DFT results

CrNbO4 in C2/m was studied in r2SCAN+U, where its r2SCAN+U BTE phonon MFP at 50% thermal conductivity accumulation at 300 K equals 86.6 nm and its relative weight of four-phonon processes in the scattering of heat-conducting phonons at 300 K (r2SCAN+U Boltzmann transport) equals 3.4 %.
orthorhombic NiSO4 in Cmcm was studied in r2SCAN+U, where its r2SCAN+U BTE phonon MFP at 50% thermal conductivity accumulation at 300 K equals 26.9 nm and its relative weight of four-phonon processes in the scattering of heat-conducting phonons at 300 K (r2SCAN+U Boltzmann transport) equals 7.0 %.
rhombohedral MgNi4O8 (magnesium nickel oxide) in R-3m was studied in r2SCAN+U, where its r2SCAN+U BTE phonon MFP at 50% thermal conductivity accumulation at 300 K equals 76.2 nm and its relative weight of four-phonon processes in the scattering of heat-conducting phonons at 300 K (r2SCAN+U Boltzmann transport) equals 2.9 %.
orthorhombic Co2Mn3O8 (cobalt manganese oxide) in Pmn2_1 was studied in r2SCAN+U, where its r2SCAN+U BTE phonon MFP at 50% thermal conductivity accumulation at 300 K equals 80.3 nm, its relative weight of four-phonon processes in the scattering of heat-conducting phonons at 300 K (r2SCAN+U Boltzmann transport) equals 3.8 % and its gain in phonon thermal conductivity at 300 K with a single isotope per element (r2SCAN with a Hubbard U) equals 0.3 %.
Within r2SCAN+U, orthorhombic SrMnO2Br in Cmcm is found to have a r2SCAN+U BTE phonon MFP at 50% thermal conductivity accumulation at 300 K of 11.7 nm and a relative weight of four-phonon processes in the scattering of heat-conducting phonons at 300 K (r2SCAN+U Boltzmann transport) of 14.0 %.
tetragonal K2CoV2O7 (potassium cobalt vanadium oxide) in P-42_1m was studied in r2SCAN+U, where its r2SCAN+U BTE phonon MFP at 50% thermal conductivity accumulation at 300 K equals 10.1 nm and its relative weight of four-phonon processes in the scattering of heat-conducting phonons at 300 K (r2SCAN+U Boltzmann transport) equals 26.5 %.
orthorhombic Sr3Fe2O5 (strontium iron oxide) in Immm was studied in r2SCAN+U, where its r2SCAN+U BTE phonon MFP at 50% thermal conductivity accumulation at 300 K equals 21.5 nm and its relative weight of four-phonon processes in the scattering of heat-conducting phonons at 300 K (r2SCAN+U Boltzmann transport) equals 6.9 %.
Within r2SCAN+U, monoclinic NpTi2O6 (neptunium titanium oxide) in C2/m is found to have a r2SCAN+U BTE phonon MFP at 50% thermal conductivity accumulation at 300 K of 57.1 nm, a relative weight of four-phonon processes in the scattering of heat-conducting phonons at 300 K (r2SCAN+U Boltzmann transport) of 9.7 % and a gain in phonon thermal conductivity at 300 K with a single isotope per element (r2SCAN with a Hubbard U) of 0.16 %.